* hydroxylated (-111) surface of monoclinic HfO2 with 2.3 terminal and 2.3 bridging OH groups per nm², surface Hf atom (bonded to 6 O, and to O of the adsorbate; 1.9 Å below the adsorbate-free surface's top heavy atom; one of 2 alike) beside intact adsorbed MeSO3H, coverage 0.76 per nm²: r2SCAN ΔSCF on r2SCAN+rVV10 geometries (remark: its lab check passed, but had no case like this; its calibration, in a metal, may not carry over; at best metastable, as a reacted form is lower; less sure for a transition metal in a compound) Hf 4f7/2 binding energy (referenced to the vacuum level of the adsorbate-free surface, calibrated to one measured line) 21.55 eV